First-principles data

r2SCAN meta-GGA run on tetragonal Mn2Sb (remark: the magnetic order is undecided) finished: largest site-resolved magnetic moment = 4.24 Bohr magnetons, volume magnetization μ_0M = 0.18 T, magnitude of the spin polarisation of the Fermi-level density of states = 52 %, lowest energy among non-FM spin configurations, referenced to FM = -70 meV per magnetic atom; vs measured: ordered moment = 3.87 μB (Cu2Sb type, for Mn, M(II) site), saturation magnetisation = 0.29 T (tetragonal Fe2As type, 298 K)
r2SCAN meta-GGA run on RbFeIO6 in P312 finished: atomic volume = 15.5 Å³ per atom